| Crystal | Symmetry | System | Method | Remark | Result |
|---|---|---|---|---|---|
| tetragonal Sb3S2 | #139 | - | rVV10 | - | lowest optical phonon at the zone centre (negative if imaginary) -96.87 cm⁻¹ |
| tetragonal Y3Zn2Si | #123 | keeping the Y3Zn2Ga lattice | PBEsol | - | lowest optical phonon at the zone centre (negative if imaginary) 66.38 cm⁻¹ |
| rhombohedral Pb3GeSi10 | #160 | - | MACE-MPA-0 (machine-learned potential) | - | bulk modulus 62 GPa |
| rhombohedral Li2TlPBr6 | #148 | - | PET-OMat-S (machine-learned potential) | - | volume 31.1 Å³/atom |
| Hf2MnPd | Fm-3m | - | LDA | - | lowest optical phonon at the zone centre (negative if imaginary) 157.8 cm⁻¹ |
| orthorhombic Ti2PtNiSi2 | #31 | keeping the Ti2PtPdSi2 lattice | r2SCAN | doubtful: the average over energy may be far from the value at the Fermi level itself, and can even change the other way | density of states within about 0.4 eV of the Fermi level 0.475 states/eV per atom |
| cubic Ag3VTe4 | #215 | -2% equibiaxial strain in (110) | HISS | - | volume 33.8 Å³/atom |
| monoclinic TaRh | #11 | - | r2SCAN | - | volume 15.8 Å³/atom |
| In2AlGaSbAs3 | Cm | - | LDA | - | lowest optical phonon at the zone centre (negative if imaginary) 57.02 cm⁻¹ |
| Mg3HgS3Se | Cm | - | r2SCAN | without LO-TO splitting | highest zone-center phonon 344 cm-1 |
| tetragonal TiCuAl5 | #123 | - | OFR2 | - | density of states within about 0.2 eV of the Fermi level 0.582 states/eV per atom |
| rhombohedral Ni3Cu2 | #166 | at 8 GPa | PBEsol | without LO-TO splitting | highest zone-center phonon 314 cm-1 |
| trigonal In4NPAs2 | #156 | - | GFN1-xTB (tight binding) | - | elastic constant C44 4.62 GPa; Poisson's ratio (Hill average) 0.408; Vickers hardness (empirical estimate) 1.678 GPa; longitudinal speed of sound in a polycrystal 3.607 km/s; transverse speed of sound in a polycrystal 1.419 km/s; elastic Debye temperature 164.6 K |
| rhombohedral YSbO3 | #160 | - | HSE06 | - | formation energy -2.53 eV/atom |
| CaAg2GaGe | I4mm | on the lattice of SrAg2GaGe | MACE-MPA-0 (machine-learned potential) | - | lowest optical phonon at the zone centre (negative if imaginary) 45.97 cm⁻¹ |
| cubic Li7AgO4 | #215 | - | MS-PBEl | - | electron effective mass 0.54 m_e |
| triclinic RbAlBr5Cl | #1 | - | vdW-DF3-opt1 | - | volume 34.4 Å³/atom |
| tetragonal tin ditelluride (SnTe2) | #139 | - | rVV10 | - | volume 33.4 Å³/atom |
| tetragonal Ti2N2O | #139 | keeping the Zr2N2O lattice | r2SCAN | - | lowest optical phonon at the zone centre (negative if imaginary) -200.0 cm⁻¹; mean electronic relative permittivity 8.384; long-wavelength refractive index (mean over directions) 2.895 |
| tetragonal HfTiZrSn | #99 | - | r2SCAN+SOC | - | formation energy -0.22 eV/atom |
| tetragonal PdAuAgCu | #99 | - | PET-OMAD-S (machine-learned potential) | without LO-TO splitting | highest zone-center phonon 217 cm-1 |
| tetragonal TiPtO4 | #109 | - | r2SCAN | - | formation energy -1.96 eV/atom |
| tetragonal NbPt | #123 | - | LDA (VWN) | - | density of states within about 0.4 eV of the Fermi level 0.642 states/eV per atom |
| YAgSeTe | R-3m | - | PBEsol | - | lowest optical phonon at the zone centre (negative if imaginary) 36.15 cm⁻¹ |